crystal & symmetry & functional & average DOS within approximately ±0.4 eV of the Fermi level [states/eV per atom] & ω_max(Γ) of the simulation cell [1/cm] \\
\hline
La3PSeS & C2 & HSE06 & 0.367 & 275.0 \\